MgCdHg2Se4 in P-1, +1.2% biaxial strain in the (010) plane by PBEsol -> hole mass (harmonic mean over directions) 0.739 m_e, energy relative to the unstrained cell 0.831 meV/atom, mean in-plane stress, positive in tension 0.493 GPa
Hf2SSeTe2 in Pmm2 by HLE17 (remark: doubtful) -> refractive index at 589 nm 3.571
tetragonal Al$_{11}$Ti$_5$ in P4mm by LDA -> computed band gap 0.00 eV
Ca2MnMoO6 in I4/m by PBEsol (remark: doubtful) -> formation energy -2.48 eV per atom
hexagonal Cu$_2$SbZr in P6$_3$/mmc by AM05 -> volume 16.7 Å³ per atom
hexagonal RbSc$_2$Te$_4$Tl in P$\bar{6}$m2 by r2SCAN -> electron effective mass 0.72 electron masses
In2AlB2N5 in Cm by PET-MAD-S 1.6 (machine-learned potential) -> volume 10.0 Å³ per atom
monoclinic MnNi$_4$Pt in C2/m by PBEsol -> mean distance from the Mn site to its 12 nearest neighbours 2.528 Å